Calculated properties

- CoNi2AuIn2 (P-4m2): HSE06 (remark: not the ground state) energy of formation -0.06 eV per atom
- BeCd3S4 (P-43m, #215): vdW-DF2 computed band gap 1.23 eV
- Nb3Ru4Cu (I4/mmm, #139): r2SCAN computed band gap 0.00 eV
- TiCrNb2C4 (C2/m, #12): MACE-MPA-0 (machine-learned potential) (remark: without LO-TO splitting) top optical phonon 670 cm⁻¹